Calculated properties

amorphous SiO2 with 4.1 OH per nm², reaction [C8H17O3P]H* + RuO4 → [C8H17O3P]ORuO2(OH)* at a full inhibitor layer of octylphosphonic acid (bound by OctPO3H2 + OH* → PC8H18O3* + H2O; 4.1 per nm²), less one molecule per cell,, 1.45 nm² cell by rev-vdW-DF2//r2SCAN+rVV10 (remark: not checked against measurements; one patch of a glass that a learned potential made; the reference layer relaxed to a lower form; the slab has a lower form) => reaction energy (from the separated reactants to the adsorbed products) -0.81 eV
AlMe3 adsorbed on fluorinated bixbyite In2O3(111), with 3.4 bridging F per nm², molecular adsorption, coverage 0.56 nm⁻² by RPA@PBEsol//r2SCAN+rVV10 (remark: not checked against measurements; counts from the monomer, though the vapour can be largely dimers; at best metastable, as a reacted form is lower in r2SCAN+rVV10) => adsorption energy (negative if bound) -1.69 eV